CoFeCl4 [P-42c, tetragonal] by r2SCAN+U+rVV10 → magnetic moment 0.17 μB/atom
Tl3Sc2PuSe6 [C2/m, monoclinic] by r2SCAN+rVV10 → magnetic moment 0.00 μB/atom